First-principles data

SrN2 (I4/mmm) by HSE06 -> hole mass in the heaviest direction 1.5 m_e, hole density of states mass 2.2 m_e, effective density of valence states at 300 K 8.2e+19 per cm³